Calculated properties

beta-Ga2O3 (C2/m), vacancy of O next to a vacancy of O, on the O site with 3 Ga neighbours at a mean 1.91 Å and the O site with 3 Ga neighbours at a mean 1.87 Å, net spin 1 μB at charge +3 and 0 μB at charge +2, in a metastable form at charge +3 by HISS (remark: one charge is never the lowest (negative U); the pair isn't bound at some charges) => mass-weighted displacement ΔQ between the charge states (+3/+2) 4.83 amu^½ Å, largest displacement of an atom between the charge states (+3/+2) 0.38 Å
amorphous InGaZnO4, In atom (bonded to 5 O; 3.92 Å from the defect) at an O vacancy holding two H (charge 0; as two H on metals; the missing O was bonded to 2 In and 1 Ga; nearest metals In at 2.0 Å, Ga at 2.0 Å, In at 2.9 Å, Ga at 3.6 Å and Ga at 3.9 Å) by LAK on r²SCAN geometries (remark: such values missed their lab check, which had only other elements; a learned potential made the glass; includes a lasting rearrangement of the glass) => quadrupole coupling C_Q of ¹¹⁵In -145 MHz
interstitial S at the asymmetric 70° grain boundary (10 -6 -4 1)/(8 -6 -2 -9) in hcp Ru, site ranked 3 of 76 from the most stable by a learned potential, 0.99 solute atoms per nm² by DFT-r2SCAN (remark: not checked against measurements) => segregation energy from its most stable site in bulk Ru (negative if bound) -2.73 eV
amorphous gallium zinc oxide with an atomic Ga:Zn ratio of 1:2, Zn atom (neighbours O at 1.90, 1.91, 2.04 and 2.06 Å; nearest metal Zn at 2.65 Å; 3.97 Å from the defect) at an O vacancy holding one H (charge 0; as H on metal; the missing O was bonded to 2 Ga and 2 Zn; nearest metals Ga at 1.8 Å, Zn at 2.6 Å, Zn at 2.8 Å, Zn at 3.3 Å and Ga at 3.4 Å) by LAK on r²SCAN geometries (remark: not checked against measurements; a learned potential made the glass; the isotropic part lacks core polarization; this form is never the stable one in HSE06) => isotropic ⁶⁷Zn hyperfine coupling 5.7 MHz, principal ⁶⁷Zn hyperfine value (smallest in size) 5.0 MHz, principal ⁶⁷Zn hyperfine value (middle in size) 5.1 MHz, principal ⁶⁷Zn hyperfine value (largest in size) 6.9 MHz
a shorted capacitor of polar (Pca21) Hf0.5Zr0.5O2 (001) between W(110) electrodes, 8 cation planes thick, ordered alloy, bcc W strained to fit the film, abrupt single-domain model, polarization counted from cubic fluorite, with 1/2 O removed for each outermost cation at its top interface, polarized toward the top interface by r²SCAN+rVV10 (remark: not checked against measurements) => out-of-plane electric field in the film (negative if it opposes the polarization) -2.6 MV/cm
single Na atom on freestanding 1H-WSe$_2$ monolayer with two adjacent Se column vacancies (four Se atoms missing) by HSE06+rVV10 on r²SCAN+rVV10 geometries (remark: not checked against measurements; leaving the opening costs more) => barrier to pass through the sheet from where it lands 1.11 eV
baddeleyite-type HfO$_2$, point defect Ba$_{Hf}$, N↑ − N↓ equivalent to 1 μB at q = -1 and 0 μB at q = -2 by DFT-r2SCAN (remark: one charge is never the lowest (negative U)) => mass-weighted displacement ΔQ between the charge states (-1/-2) 4.78 amu^½ Å, largest displacement of an atom between the charge states (-1/-2) 0.27 Å
a-Al$_2$O$_3$ with an OH site density of 7.2 sites/nm², reaction O-H* + AlMe2(OiPr) → O-AlMe(OiPr)* + CH4 (AlMe2(OiPr) = isopropoxodimethylaluminium) at a full inhibitor layer of bis(dimethylamino)dimethylsilane (bound by SiMe2(NMe2)2 + H* → SiC4H12N* + C2H7N; 1.8 per nm²), at a gas pressure of 10 Pa, in a 1.11 nm² simulation cell by transition-state theory on HSE06-D3(BJ)//r²SCAN+rVV10 (remark: not checked against measurements; one patch of a glass that a learned potential made; the slab has a lower form; with estimated vibrations) => log10 of the net rate per site in s⁻¹, ignoring competing reactions (150 °C) 0.9, log10 of the net rate per site in s⁻¹, ignoring competing reactions (250 °C) 3.1, log10 of the net rate per site in s⁻¹, ignoring competing reactions (350 °C) 3.0
gaseous W(vinyl)Cl5, name: pentachloro(vinyl)tungsten by B2GP-PLYP-D3(BJ)//ωB97X-D3(BJ) (remark: not checked against measurements) => vertical ionization energy 10.04 eV, adiabatic ionization energy (the cation is rearranged) 7.61 eV, vertical electron affinity 3.34 eV, adiabatic electron affinity 3.68 eV, anion vertical detachment energy 3.79 eV
gaseous PF2Cl, name: chlorodifluorophosphine by ωB97M-V without VV10//ωB97X-D3(BJ) => dipole moment 0.96 D, mean static electronic polarizability 6.04 Å³
transition state of the gas-phase reaction MoCp2 + HOSiH2OSiH2OH → MoH(OSiH2OSiH2OH)Cp2, singlet path; second reactant: a molecular model of a pair of neighbouring silanols; surface modeled: silica by ωB97X-D3(BJ) => H-O distance (breaking bond) 1.24 Å, H-O Mayer bond order (breaking bond) 0.40, Mo-H distance (forming bond) 1.78 Å, Mo-H Mayer bond order (forming bond) 0.46, Mo-O distance (forming bond) 2.21 Å, Mo-O Mayer bond order (forming bond) 0.30
rock-salt MgO with 4 Be for Mg in 16 formula units, one quasi-random cell, (001) film clamped to the lattice of NbN, space group P1, pseudocubic axes a ≤ b, single domain at 0 K and fixed strain by DFT-PBEsol (remark: not checked against measurements; the rock-salt cell is far from its ideal form; r2SCAN+rVV10 misses the rise in permittivity seen in real (Be,Mg)O films) => permittivity between fields of ±1 MV/cm (normal to the film) 10.2, polarization induced by 1 MV/cm (normal to the film, in the stiffer sense) 0.81 μC/cm², energy density stored at 1 MV/cm (normal to the film, in the stiffer sense) 0.40 J/cm³